Task: estimate the PBEsol result for perovskite SrHfO3 with 2 Sn for Hf in 8 formula units (one quasi-random cell, stress-free) (remark: not checked against measurements).
Answer: relative energy ΔE referenced to 0.75 perovskite SrHfO3 and 0.25 perovskite SrSnO3 -23.6 meV per formula unit